Task: estimate the r²SCAN+rVV10 result for Rh2LaCa2O7 (space group Cmc21) (remark: the magnetic order is undecided).
Answer: magnetization M 0.1 Bohr magnetons per atom

Task: estimate the r2SCAN meta-GGA result for AgAlO2 (space group Pna21).
Answer: magnetization M 0.0 Bohr magnetons per atom

Q: What does HSE06 hybrid DFT give for Hf2CuLiN2Se2 (space group P2/m)?
A: The magnetization M is 0.0 Bohr magnetons per atom.

Q: What does HSE06 hybrid DFT give for Ge5Si67As6 (space group Cm)?
A: The magnetization M is 0.0 Bohr magnetons per atom.

Task: estimate the r2SCAN meta-GGA result for Ca3Al (space group Pm-3m).
Answer: magnetization M 0.2 Bohr magnetons per atom

Q: What does r2SCAN meta-GGA give for Li12SiCl16 (space group I-43m)?
A: The magnetization M is 0.0 Bohr magnetons per atom.

Q: What does r²SCAN+U give for FeInV2O8 (space group C2/m)?
A: The magnetization M is 0.0 Bohr magnetons per atom.

Task: estimate the r²SCAN+rVV10 result for Ir2SnTe2Se (space group P21).
Answer: magnetization M 0.0 Bohr magnetons per atom

Task: estimate the r²SCAN+rVV10 result for Al2RhCo (space group Fm-3m).
Answer: magnetization M 0.0 Bohr magnetons per atom

Q: What does r2SCAN meta-GGA give for LuBiO2 (space group R-3m)?
A: The magnetization M is 0.0 Bohr magnetons per atom.

Task: estimate the r2SCAN meta-GGA result for NbMnSi (space group P-62m).
Answer: magnetization M 0.0 Bohr magnetons per atom

Task: estimate the GGA-PBEsol result for Nb2SiB2 (space group Pmmn).
Answer: magnetization M 0.0 Bohr magnetons per atom

Q: What does r²SCAN+rVV10 give for Ac3BiO (space group Pm-3m)?
A: The magnetization M is 0.0 Bohr magnetons per atom.

Task: estimate the r2SCAN meta-GGA result for LiTa3Os4 (space group I4/mmm).
Answer: magnetization M 0.0 Bohr magnetons per atom

Task: estimate the r2SCAN meta-GGA result for LaYCu2O2Se2 (space group P4mm).
Answer: magnetization M 0.0 Bohr magnetons per atom

Q: What does r2SCAN meta-GGA give for AgNb3 (space group Pm-3n) (remark: the magnetic order is undecided)?
A: The magnetization M is 0.2 Bohr magnetons per atom.

Q: What does r²SCAN+rVV10 give for In2BeS4 (space group Pc)?
A: The magnetization M is 0.0 Bohr magnetons per atom.

Q: What does GGA-PBEsol give for PdPt3Sc4O14 (space group R-3m)?
A: The magnetization M is 0.0 Bohr magnetons per atom.

Q: What does r2SCAN meta-GGA give for BaLaY4O8 (space group P21/m)?
A: The magnetization M is 0.0 Bohr magnetons per atom.

Q: What does r2SCAN meta-GGA give for V5Si3 (space group I4/mcm)?
A: The magnetization M is 0.0 Bohr magnetons per atom.

Q: What does r²SCAN+rVV10 give for SnAg2Br4 (space group I4/mmm)?
A: The magnetization M is 0.0 Bohr magnetons per atom.

Q: What does r2SCAN meta-GGA give for AlCuTe2 (space group P-4m2)?
A: The magnetization M is 0.0 Bohr magnetons per atom.

Q: What does r²SCAN+rVV10 give for zircon-type NbBO4?
A: The magnetization M is 0.0 Bohr magnetons per atom.

Task: estimate the r2SCAN meta-GGA result for Sc2Se2S (space group Fddd).
Answer: magnetization M 0.0 Bohr magnetons per atom

Q: What does r2SCAN meta-GGA give for CaB (space group Cmcm)?
A: The magnetization M is 0.0 Bohr magnetons per atom.

Task: estimate the HSE06 hybrid DFT result for Sn16Ti7SeO48 (space group Cmmm).
Answer: magnetization M 0.0 Bohr magnetons per atom

Q: What does r2SCAN meta-GGA give for CrRh2Te4 (space group C2/m)?
A: The magnetization M is 0.0 Bohr magnetons per atom.

Q: What does r2SCAN meta-GGA give for MoNa2O4 (space group Pnma)?
A: The magnetization M is 0.0 Bohr magnetons per atom.

Q: What does HSE06 hybrid DFT give for Ba4WO7 (space group P21/c)?
A: The magnetization M is 0.0 Bohr magnetons per atom.

Task: estimate the HSE06 hybrid DFT result for Be2MgF6 (space group P43212).
Answer: magnetization M 0.0 Bohr magnetons per atom

Task: estimate the r2SCAN meta-GGA result for Fe3VB4 (space group P21/m) (remark: the magnetic order is undecided).
Answer: magnetization M 0.8 Bohr magnetons per atom

Q: What does r2SCAN meta-GGA give for rock-salt ThP?
A: The magnetization M is 0.0 Bohr magnetons per atom.